First-principles data

Task: estimate the r²SCAN and HSE06 result for K2Cu(CO3)2 in Fdd2.
Answer: largest longitudinal e 0.10 C/m², largest longitudinal d 9.1 pC/N, largest shear d 15.6 pC/N, size of hydrostatic d 3.7 pC/N, largest longitudinal g 191 mV m/N and largest thickness coupling k2 0.6 %

Task: estimate the r2SCAN meta-GGA result for Ge3As4 in P-43m.
Answer: largest longitudinal e 0.42 C/m², largest longitudinal d 4.9 pC/N, largest shear d 8.5 pC/N, size of hydrostatic d 0.0 pC/N, largest longitudinal g 30.5 mV m/N and largest thickness coupling k2 1.0 %

Q: What does r2SCAN meta-GGA give for Li2CdSiO4 in Pmn21?
A: The largest longitudinal e is 0.94 C/m², the largest longitudinal d is 9.4 pC/N, the largest shear d is 13.4 pC/N, the size of hydrostatic d is 0.7 pC/N, the largest longitudinal g is 118 mV m/N and the largest thickness coupling k2 is 7.8 %.

Task: estimate the r²SCAN+U and HSE06 result for GaZrMoO6 in P42nm.
Answer: largest longitudinal e 2.07 C/m², largest longitudinal d 11.0 pC/N, largest shear d 29.1 pC/N, size of hydrostatic d 1.1 pC/N, largest longitudinal g 11.6 mV m/N and largest thickness coupling k2 1.3 %

Task: estimate the r2SCAN meta-GGA result for GaSb3P6O24 in R3, no. 146.
Answer: largest longitudinal e 0.08 C/m², largest longitudinal d 0.5 pC/N, largest shear d 0.6 pC/N, size of hydrostatic d 0.9 pC/N, largest longitudinal g 8.4 mV m/N and largest thickness coupling k2 0.1 %

Task: estimate the r²SCAN+rVV10 and r²SCAN result for InCuTeS in Cc, no. 9.
Answer: largest longitudinal e 0.25 C/m², largest longitudinal d 3.2 pC/N, largest shear d 5.0 pC/N, size of hydrostatic d 1.3 pC/N, largest longitudinal g 27.8 mV m/N and largest thickness coupling k2 0.5 %

Task: estimate the r²SCAN+rVV10 and r²SCAN result for SrLaAsS in R3m.
Answer: largest longitudinal e 0.23 C/m², largest longitudinal d 2.2 pC/N, largest shear d 4.3 pC/N, size of hydrostatic d 0.0 pC/N, largest longitudinal g 12.0 mV m/N and largest thickness coupling k2 0.2 %

Task: estimate the r2SCAN meta-GGA result for Sn2Ru3Nb2 in R3m, no. 160.
Answer: largest longitudinal e 1.54 C/m², largest longitudinal d 8.4 pC/N, largest shear d 15.8 pC/N, size of hydrostatic d 0.3 pC/N, largest longitudinal g 15.3 mV m/N and largest thickness coupling k2 1.3 %

Task: estimate the r2SCAN meta-GGA result for CuSi2P3 in Cc, no. 9.
Answer: largest longitudinal e 0.32 C/m², largest longitudinal d 1.8 pC/N, largest shear d 2.6 pC/N, size of hydrostatic d 0.7 pC/N, largest longitudinal g 13.7 mV m/N and largest thickness coupling k2 0.4 %

Task: estimate the r²SCAN+rVV10 and r²SCAN result for CsHoSiS4 in P212121.
Answer: largest longitudinal e 0.00 C/m², largest longitudinal d 0.2 pC/N, largest shear d 3.0 pC/N, size of hydrostatic d 0.0 pC/N, largest longitudinal g 3.2 mV m/N and largest thickness coupling k2 0.0 %

Task: estimate the r2SCAN meta-GGA result for LiSr3Be3B3O9F4 in R3m, no. 160.
Answer: largest longitudinal e 0.64 C/m², largest longitudinal d 7.6 pC/N, largest shear d 15.2 pC/N, size of hydrostatic d 2.2 pC/N, largest longitudinal g 97.4 mV m/N and largest thickness coupling k2 3.8 %

Task: estimate the r²SCAN+rVV10 and r²SCAN result for titanium oxyfluoride (TiOF2) in C222_1, no. 20.
Answer: largest longitudinal e 0.12 C/m², largest longitudinal d 2.0 pC/N, largest shear d 23.8 pC/N, size of hydrostatic d 0.0 pC/N, largest longitudinal g 11.6 mV m/N and largest thickness coupling k2 0.5 %